formula  symmetry  case  functional  remark  result
ZrB2  P6/mmm  AlB2-type structure, in shear on (11-20) along [0001], other stresses relaxed  r²SCAN  -  ε$_{⊥}$ (normal to the slip plane) at shear strain γ = 1.4% 0.0 %; ε$_{⊥}$ (normal to the slip plane) at shear strain γ = 3.5% 0.1 %; ε$_{⊥}$ (normal to the slip plane) at shear strain γ = 7% 0.4 %; ε$_{⊥}$ (normal to the slip plane) at shear strain γ = 10.5% 0.8 %; ε$_{⊥}$ (normal to the slip plane) at shear strain γ = 14% 1.4 %; ε$_{⊥}$ (normal to the slip plane) at shear strain γ = 17.5% 2.4 %
HfO2  P21/c  baddeleyite structure, axes a < b < c, β = 100°, in shear on (101) along [010], other stresses relaxed  r²SCAN  -  ε$_{⊥}$ (normal to the slip plane) at shear strain γ = 1.4% 0.0 %; ε$_{⊥}$ (normal to the slip plane) at shear strain γ = 3.5% 0.1 %; ε$_{⊥}$ (normal to the slip plane) at shear strain γ = 7% 0.4 %; ε$_{⊥}$ (normal to the slip plane) at shear strain γ = 10.5% 0.8 %; ε$_{⊥}$ (normal to the slip plane) at shear strain γ = 14% 1.6 %; ε$_{⊥}$ (normal to the slip plane) at shear strain γ = 15.8% 2.3 %
ZrO$_{2}$  P4$_{2}$/nmc  tetragonal structure, in shear on (010) along [100], other stresses relaxed  r²SCAN  past the first instability in r2SCAN  ε$_{⊥}$ (normal to the slip plane) at shear strain γ = 22.8% 7.2 %; ε$_{⊥}$ (normal to the slip plane) at shear strain γ = 24.5% 8.3 %
Si  Fd-3m  ordered C-for-Si substitution (1 per 16 Si sites), Si$_{15}$C (F-43m), uncharged cell, pure shear stress on (111) along [11-2], other stresses zero  r²SCAN  -  ε$_{⊥}$ (normal to the slip plane) at shear strain γ = 1.4% 0.0 %; ε$_{⊥}$ (normal to the slip plane) at shear strain γ = 3.5% 0.0 %; ε$_{⊥}$ (normal to the slip plane) at shear strain γ = 7% 0.0 %; ε$_{⊥}$ (normal to the slip plane) at shear strain γ = 10.5% 0.1 %; ε$_{⊥}$ (normal to the slip plane) at shear strain γ = 14% 0.1 %; ε$_{⊥}$ (normal to the slip plane) at shear strain γ = 17.5% 0.1 %
Au  Fm-3m  under (001)[110] shear, all other stress components relaxed  r²SCAN  -  ε$_{⊥}$ (normal to the slip plane) at shear strain γ = 1.4% 0.0 %; ε$_{⊥}$ (normal to the slip plane) at shear strain γ = 3.5% 0.3 %; ε$_{⊥}$ (normal to the slip plane) at shear strain γ = 7% 1.8 %
Al  Fm-3m  under (111)[1-10] shear, all other stress components relaxed  r²SCAN  past the first instability in r2SCAN  ε$_{⊥}$ (normal to the slip plane) at shear strain γ = 17.5% 2.8 %; ε$_{⊥}$ (normal to the slip plane) at shear strain γ = 18.6% 3.1 %; ε$_{⊥}$ (normal to the slip plane) at shear strain γ = 21% 3.8 %; ε$_{⊥}$ (normal to the slip plane) at shear strain γ = 24.5% 4.5 %
GaN  P63mc  wurtzite structure, in shear on (10-11) along [-12-10], other stresses relaxed  r²SCAN  -  ε$_{⊥}$ (normal to the slip plane) at shear strain γ = 1.4% 0.0 %; ε$_{⊥}$ (normal to the slip plane) at shear strain γ = 3.5% 0.0 %; ε$_{⊥}$ (normal to the slip plane) at shear strain γ = 7% 0.1 %; ε$_{⊥}$ (normal to the slip plane) at shear strain γ = 10.5% 0.2 %; ε$_{⊥}$ (normal to the slip plane) at shear strain γ = 14% 0.4 %; ε$_{⊥}$ (normal to the slip plane) at shear strain γ = 17.5% 0.6 %
Si$_{3}$N$_{4}$  P6$_{3}$/m  β-Si$_{3}$N$_{4}$ type, (11-20) biaxial tension with equal in-plane strains, zero stress along the plane normal  r²SCAN  past the first instability in r2SCAN  perpendicular strain ε$_{⊥}$ at an in-plane biaxial strain of 18% -13.2 %; perpendicular strain ε$_{⊥}$ at an in-plane biaxial strain of 20% -14.9 %; perpendicular strain ε$_{⊥}$ at an in-plane biaxial strain of 20.5% -15.7 %
AlN  P6$_{3}$mc  wurtzite, equibiaxial tensile strain in the (10-10) plane, out-of-plane stress relaxed  r²SCAN  -  perpendicular strain ε$_{⊥}$ at an in-plane biaxial strain of 0.8% -0.5 %; perpendicular strain ε$_{⊥}$ at an in-plane biaxial strain of 2% -1.1 %; perpendicular strain ε$_{⊥}$ at an in-plane biaxial strain of 4% -2.2 %; perpendicular strain ε$_{⊥}$ at an in-plane biaxial strain of 6% -3.1 %; perpendicular strain ε$_{⊥}$ at an in-plane biaxial strain of 8% -4.0 %; perpendicular strain ε$_{⊥}$ at an in-plane biaxial strain of 10% -4.9 %
TiN  Fm-3m  in shear on (001) along [110], other stresses relaxed  r²SCAN  -  ε$_{⊥}$ (normal to the slip plane) at shear strain γ = 21% 2.0 %; ε$_{⊥}$ (normal to the slip plane) at shear strain γ = 24.5% 3.1 %; ε$_{⊥}$ (normal to the slip plane) at shear strain γ = 28% 4.6 %; ε$_{⊥}$ (normal to the slip plane) at shear strain γ = 31.5% 6.5 %
Fe  Im-3m  under (110)[1-11] shear, all other stress components relaxed  PBEsol  -  ε$_{⊥}$ (normal to the slip plane) at shear strain γ = 21% 3.4 %
SiC  P6$_{3}$mc  4H polytype, pure shear stress on the (11-20) plane in the [0001] direction  r²SCAN  -  ε$_{⊥}$ (normal to the slip plane) at shear strain γ = 1.4% 0.0 %; ε$_{⊥}$ (normal to the slip plane) at shear strain γ = 3.5% 0.0 %; ε$_{⊥}$ (normal to the slip plane) at shear strain γ = 7% -0.2 %; ε$_{⊥}$ (normal to the slip plane) at shear strain γ = 10.5% -0.3 %; ε$_{⊥}$ (normal to the slip plane) at shear strain γ = 14% -0.6 %; ε$_{⊥}$ (normal to the slip plane) at shear strain γ = 17.5% -0.9 %
Ga$_{2}$O$_{3}$  C2/m  isostructural with β-Ga2O3, cell edges b < c < a, β = 104°, stretched by the same strain in all directions within (010), free to relax perpendicular to that plane  r²SCAN  past the first instability in r2SCAN  perpendicular strain ε$_{⊥}$ at an in-plane biaxial strain of 8% -3.4 %; perpendicular strain ε$_{⊥}$ at an in-plane biaxial strain of 8.5% -3.5 %; perpendicular strain ε$_{⊥}$ at an in-plane biaxial strain of 9% -3.7 %; perpendicular strain ε$_{⊥}$ at an in-plane biaxial strain of 10% -3.8 %; perpendicular strain ε$_{⊥}$ at an in-plane biaxial strain of 11% -3.8 %; perpendicular strain ε$_{⊥}$ at an in-plane biaxial strain of 12% -3.8 %
Ge  Fd-3m  ordered Si-for-Ge substitution (1 per 2 Ge sites), GeSi (F-43m), uncharged cell, pure shear stress on (111) along [11-2], other stresses zero  r²SCAN  -  ε$_{⊥}$ (normal to the slip plane) at shear strain γ = 21% 0.2 %; ε$_{⊥}$ (normal to the slip plane) at shear strain γ = 24.5% 0.1 %; ε$_{⊥}$ (normal to the slip plane) at shear strain γ = 28% 0.0 %; ε$_{⊥}$ (normal to the slip plane) at shear strain γ = 31.5% -0.3 %; ε$_{⊥}$ (normal to the slip plane) at shear strain γ = 35% -0.7 %; ε$_{⊥}$ (normal to the slip plane) at shear strain γ = 38.5% -1.0 %
C  Fd-3m  under (110)[001] shear, all other stress components relaxed  r²SCAN  -  ε$_{⊥}$ (normal to the slip plane) at shear strain γ = 1.4% 0.0 %; ε$_{⊥}$ (normal to the slip plane) at shear strain γ = 3.5% 0.1 %; ε$_{⊥}$ (normal to the slip plane) at shear strain γ = 7% 0.3 %; ε$_{⊥}$ (normal to the slip plane) at shear strain γ = 10.5% 0.8 %; ε$_{⊥}$ (normal to the slip plane) at shear strain γ = 14% 1.4 %; ε$_{⊥}$ (normal to the slip plane) at shear strain γ = 17.5% 2.5 %
Ta  Im-3m  in shear on (110) along [001], other stresses relaxed  r²SCAN  -  ε$_{⊥}$ (normal to the slip plane) at shear strain γ = 1.4% 0.0 %; ε$_{⊥}$ (normal to the slip plane) at shear strain γ = 3.5% 0.0 %; ε$_{⊥}$ (normal to the slip plane) at shear strain γ = 7% 0.0 %; ε$_{⊥}$ (normal to the slip plane) at shear strain γ = 10.5% 0.1 %; ε$_{⊥}$ (normal to the slip plane) at shear strain γ = 14% 0.9 %